{"formula": "In2TeSe", "case": "sheet", "xc": "PW91", "remark": "doubtful", "ionisation energy [eV]": 5.50}
{"formula": "Fe2SeTe", "case": "sheet", "xc": "DFT (PBE)", "magnetization M [μ_B/atom]": 0.91}